gaseous Mg(OH)2, name: dihydroxomagnesium by ωB97M-V//ωB97X-D3(BJ) => Mg 3s component of the MO hosting the attached electron after geometry relaxation of the anion 53 %, O 2p component of the MO hosting the attached electron after geometry relaxation of the anion 7 %, excess-electron orbital weight outside the occupied free-atom shells (relaxed anion) 36 %, rms radius of the added electron's orbital at the anion equilibrium geometry 2.9 Å
gaseous MgCl(OMe), name: chloro(methoxo)magnesium by ωB97M-V//ωB97X-D3(BJ) => Mg 3s component of the MO hosting the attached electron after geometry relaxation of the anion 62 %, Cl 3p component of the MO hosting the attached electron after geometry relaxation of the anion 6 %, excess-electron orbital weight outside the occupied free-atom shells (relaxed anion) 26 %, rms radius of the added electron's orbital at the anion equilibrium geometry 2.3 Å
gaseous MgCp, name: (cyclopentadienyl)magnesium by ωB97M-V//ωB97X-D3(BJ) => Mg 3s component of the MO hosting the attached electron after geometry relaxation of the anion 92 %, excess-electron orbital weight outside the occupied free-atom shells (relaxed anion) 5 %, rms radius of the added electron's orbital at the anion equilibrium geometry 2.2 Å
gaseous MgClI, name: chloroiodomagnesium by ωB97M-V//ωB97X-D3(BJ) => Mg 3s component of the MO hosting the attached electron after geometry relaxation of the anion 61 %, I 5p component of the MO hosting the attached electron after geometry relaxation of the anion 10 %, Cl 3p component of the MO hosting the attached electron after geometry relaxation of the anion 6 %, excess-electron orbital weight outside the occupied free-atom shells (relaxed anion) 20 %, rms radius of the added electron's orbital at the anion equilibrium geometry 2.4 Å
gaseous Mg(OH)(OiPr), name: hydroxo(isopropoxo)magnesium by ωB97M-V//ωB97X-D3(BJ) => Mg 3s component of the MO hosting the attached electron after geometry relaxation of the anion 58 %, O 2p component of the MO hosting the attached electron after geometry relaxation of the anion 6 %, excess-electron orbital weight outside the occupied free-atom shells (relaxed anion) 32 %, rms radius of the added electron's orbital at the anion equilibrium geometry 2.6 Å
gaseous MgEt(OH), name: ethyl(hydroxo)magnesium by ωB97M-V//ωB97X-D3(BJ) => Mg 3s component of the MO hosting the attached electron after geometry relaxation of the anion 44 %, C 2p component of the MO hosting the attached electron after geometry relaxation of the anion 7 %, excess-electron orbital weight outside the occupied free-atom shells (relaxed anion) 40 %, rms radius of the added electron's orbital at the anion equilibrium geometry 3.1 Å
gaseous MgCl(NMe2), name: chloro(dimethylamido)magnesium by ωB97M-V//ωB97X-D3(BJ) => Mg 3s component of the MO hosting the attached electron after geometry relaxation of the anion 59 %, Cl 3p component of the MO hosting the attached electron after geometry relaxation of the anion 5 %, excess-electron orbital weight outside the occupied free-atom shells (relaxed anion) 27 %, rms radius of the added electron's orbital at the anion equilibrium geometry 2.4 Å
gaseous MgCl(SH), name: chloro(sulfanyl)magnesium by ωB97M-V//ωB97X-D3(BJ) => Mg 3s component of the MO hosting the attached electron after geometry relaxation of the anion 59 %, S 3p component of the MO hosting the attached electron after geometry relaxation of the anion 8 %, Cl 3p component of the MO hosting the attached electron after geometry relaxation of the anion 5 %, excess-electron orbital weight outside the occupied free-atom shells (relaxed anion) 24 %, rms radius of the added electron's orbital at the anion equilibrium geometry 2.4 Å
gaseous Mg(OH)(OEt), name: ethoxo(hydroxo)magnesium by ωB97M-V//ωB97X-D3(BJ) => Mg 3s component of the MO hosting the attached electron after geometry relaxation of the anion 58 %, O 2p component of the MO hosting the attached electron after geometry relaxation of the anion 6 %, excess-electron orbital weight outside the occupied free-atom shells (relaxed anion) 32 %, rms radius of the added electron's orbital at the anion equilibrium geometry 2.6 Å
gaseous MgCpBr, name: bromo(cyclopentadienyl)magnesium by ωB97M-V//ωB97X-D3(BJ) => Mg 3s component of the MO hosting the attached electron after geometry relaxation of the anion 67 %, Br 4p component of the MO hosting the attached electron after geometry relaxation of the anion 8 %, excess-electron orbital weight outside the occupied free-atom shells (relaxed anion) 20 %, rms radius of the added electron's orbital at the anion equilibrium geometry 2.5 Å
gaseous MgMe(OH), name: hydroxo(methyl)magnesium by ωB97M-V//ωB97X-D3(BJ) => Mg 3s component of the MO hosting the attached electron after geometry relaxation of the anion 44 %, C 2p component of the MO hosting the attached electron after geometry relaxation of the anion 6 %, excess-electron orbital weight outside the occupied free-atom shells (relaxed anion) 42 %, rms radius of the added electron's orbital at the anion equilibrium geometry 3.2 Å
gaseous MgHEt, name: ethylhydridomagnesium by ωB97M-V//ωB97X-D3(BJ) (remark: the ion is at best metastable) => Mg 3s component of the MO hosting the attached electron after geometry relaxation of the anion 35 %, H 1s component of the MO hosting the attached electron after geometry relaxation of the anion 10 %, C 2p component of the MO hosting the attached electron after geometry relaxation of the anion 6 %, excess-electron orbital weight outside the occupied free-atom shells (relaxed anion) 46 %, rms radius of the added electron's orbital at the anion equilibrium geometry 3.0 Å
gaseous MgCp2, name: bis(cyclopentadienyl)magnesium by ωB97M-V//ωB97X-D3(BJ) (remark: the ion is at best metastable) => Mg 3s component of the MO hosting the attached electron after geometry relaxation of the anion 77 %, C 2p component of the MO hosting the attached electron after geometry relaxation of the anion 4 %, excess-electron orbital weight outside the occupied free-atom shells (relaxed anion) 16 %, rms radius of the added electron's orbital at the anion equilibrium geometry 2.4 Å
gaseous MgI2, name: magnesium diiodide by ωB97M-V//ωB97X-D3(BJ) => Mg 3s component of the MO hosting the attached electron after geometry relaxation of the anion 59 %, I 5p component of the MO hosting the attached electron after geometry relaxation of the anion 20 %, excess-electron orbital weight outside the occupied free-atom shells (relaxed anion) 18 %, rms radius of the added electron's orbital at the anion equilibrium geometry 2.5 Å
gaseous Mg(NEt2)(OH), name: (diethylamido)(hydroxo)magnesium by ωB97M-V//ωB97X-D3(BJ) => Mg 3s component of the MO hosting the attached electron after geometry relaxation of the anion 53 %, excess-electron orbital weight outside the occupied free-atom shells (relaxed anion) 35 %, rms radius of the added electron's orbital at the anion equilibrium geometry 2.7 Å
gaseous MgCp(SMe), name: (cyclopentadienyl)(methanethiolato)magnesium by ωB97M-V//ωB97X-D3(BJ) => Mg 3s component of the MO hosting the attached electron after geometry relaxation of the anion 58 %, S 3p component of the MO hosting the attached electron after geometry relaxation of the anion 9 %, excess-electron orbital weight outside the occupied free-atom shells (relaxed anion) 26 %, rms radius of the added electron's orbital at the anion equilibrium geometry 2.7 Å
gaseous MgH(OEt), name: ethoxohydridomagnesium by ωB97M-V//ωB97X-D3(BJ) => Mg 3s component of the MO hosting the attached electron after geometry relaxation of the anion 41 %, H 1s component of the MO hosting the attached electron after geometry relaxation of the anion 14 %, excess-electron orbital weight outside the occupied free-atom shells (relaxed anion) 41 %, rms radius of the added electron's orbital at the anion equilibrium geometry 2.7 Å